Al3Ag8 [C2/m] by hybrid DFT (HSE06) (remark: doubtful: it includes the strain energy of another functional's geometry) → E_form -0.05 eV atom⁻¹
La3B2N4 [Immm] by hybrid DFT (HSE06) (remark: doubtful: it includes the strain energy of another functional's geometry) → E_form -1.39 eV atom⁻¹
ordered Ni3Sn0.5Ge0.5Se4 [Imm2] by DFT (PBEsol) → E_form -0.19 eV atom⁻¹
TaCa3N3 [Cmcm] by hybrid DFT (HSE06) → E_form -1.08 eV atom⁻¹
Fe3LaCa2O9 [P-3m1] by DFT (r2SCAN) → E_form -2.44 eV atom⁻¹
ordered Cs0.5Rb0.5LiCdTe2 [C222] by PBEsol+D3 → E_form -0.93 eV atom⁻¹
AgAu3 [I4/mmm] by mBEEF (remark: doubtful: it includes the strain energy of another functional's geometry) → E_form -0.05 eV atom⁻¹
SnRu [Pm-3m] by vdW-DF3-opt1 (remark: doubtful: it includes the strain energy of another functional's geometry) → E_form -0.06 eV atom⁻¹
SnPd5Mg6 [Immm] by hybrid DFT (HSE06) (remark: doubtful: it includes the strain energy of another functional's geometry) → E_form -0.74 eV atom⁻¹
AlZn2Y2 [P4/mbm] by hybrid DFT (HSE06) (remark: doubtful: it includes the strain energy of another functional's geometry) → E_form -0.43 eV atom⁻¹
ordered PbGe4Se1.5S0.5Te3 [Cm] by PET-OMAD-S (machine-learned potential) → E_form -0.20 eV atom⁻¹
Mg2PbSn2Se2Te3 [Immm] by DFT (PBEsol) → E_form -0.59 eV atom⁻¹
VCsCl6 [C2/m] by DFT (PBEsol) → E_form -1.33 eV atom⁻¹
ordered Al0.25Ga0.75Te0.25S0.5Se0.25 [Cm] by r²SCAN+D3(BJ) (remark: doubtful: it includes the strain energy of another functional's geometry) → E_form -0.69 eV atom⁻¹
Mn5Co2 [C2/c] by MACE-MPA-0 (machine-learned potential) → E_form -0.05 eV atom⁻¹
ordered Ta0.75Nb0.25Ru [P4/mmm] by WC (remark: doubtful: it includes the strain energy of another functional's geometry) → E_form -0.28 eV atom⁻¹
TaW2S3Se3 [Cm], sheet, 1 layer by mBEEF (remark: doubtful: it includes the strain energy of another functional's geometry) → E_form -0.69 eV atom⁻¹
Al2Ga6TeS5Se2 [Cm] by PET-OMAD-S+D3(BJ) (machine-learned potential) → E_form -0.62 eV atom⁻¹
Y3Zn2Ga [P4/mmm] by PET-OMAD-S (machine-learned potential) → E_form -0.47 eV atom⁻¹
Al2Pd4Mg3 [P-3m1] by DFT (PBEsol) → E_form -0.72 eV atom⁻¹
Zn12SbAs7O24 [P1] by hybrid DFT (HSE06) (remark: doubtful: it includes the strain energy of another functional's geometry) → E_form -1.44 eV atom⁻¹
Al3GaIn2N6 [Pm] by WC (remark: doubtful: it includes the strain energy of another functional's geometry) → E_form -0.76 eV atom⁻¹
Bi2Sr2O2Te3 [C2/m] by DFT (r2SCAN) → E_form -1.54 eV atom⁻¹
alpha-iron(II) molybdate by OFR2 (remark: doubtful: it includes the strain energy of another functional's geometry) → E_form -1.77 eV atom⁻¹; vs experimental value: formation enthalpy = -1060.2 kJ/mol (monoclinic, 298 K)